RuNi3Si4 in Pm was studied in SevenNet-0 (machine-learned potential), where its K0 equals 167 GPa.

Within PBE, ZrSnTe in P4/nmm (on the lattice of ZrGeTe) is found to have a K0 of 136 GPa.

ordered InP0.6As0.4 in Imm2 was studied in GFN1-xTB (tight binding), where its K0 equals 61 GPa.

TiHfCN in P4/mmm was studied in PET-MAD-S 1.6 (machine-learned potential), where its K0 equals 228 GPa.

Within MACE-MPA-0 (machine-learned potential), CdSc2S4 in Ama2 is found to have a K0 of 59 GPa.

Within MACE-MPA-0 (machine-learned potential), BaYAg2O5 in P4/mmm is found to have a K0 of 86 GPa.

Within PET-OMat-S (machine-learned potential), Co7NiSi8 in R3 is found to have a K0 of 219 GPa.

ZrSnS4 in P2/m was studied in PBE+D3(BJ), where its K0 equals 36 GPa.

InGaSSe in P-6m2 was studied in PET-MAD-S 1.6+D3(BJ) (machine-learned potential), where its K0 equals 32 GPa.

MnHfO3 in R3c was studied in MACE-MPA-0 (machine-learned potential) (remark: not the ground state), where its K0 equals 171 GPa.

NaCl-type NdSe was studied in r2SCAN, where its K0 equals 98 GPa.

Within Stillinger-Weber (force field), ordered CdSe0.8Te0.2 in Imm2 is found to have a K0 of 51 GPa.

B4P2AsSb in Pmm2 was studied in PBEsol, where its K0 equals 143 GPa.

Within LDA, TlInTe3 in R3m is found to have a K0 of 50 GPa.

Within MACE-MPA-0 (machine-learned potential), Ta3NbC4 in Pm-3m is found to have a K0 of 375 GPa.

ordered Sn0.125Ge0.125Si0.75 in R3m was studied in PET-MAD-S 1.6 (machine-learned potential), where its K0 equals 77 GPa.

Within PBE, rock-salt VC in Fm-3m is found to have a K0 of 306 GPa.

ordered Sn0.25Si0.25Ge0.5 in P-4m2 was studied in optB88-vdW (remark: doubtful: differences from other cells or methods may come from unequal k-meshes, smearings or other settings), where its K0 equals 56 GPa.

Within PET-OMat-S+D3(BJ) (machine-learned potential), Sn5Ge6Si3 in R3m is found to have a K0 of 51 GPa.

Within PBEsol, MgCd2ZnS4 in P3m1 is found to have a K0 of 63 GPa.

Within MACE-MPA-0 (machine-learned potential), SnSrTi2O6 in Fm-3m is found to have a K0 of 183 GPa.

Au3Ga in Pm-3m was studied in LDA, where its K0 equals 163 GPa.

Within PET-OMAD-S+D3(BJ) (machine-learned potential), Ga4TeSeS2 in P3m1 is found to have a K0 of 38 GPa.

Ge3Si3N8 in R3 was studied in PET-OMat-S (machine-learned potential), where its K0 equals 217 GPa.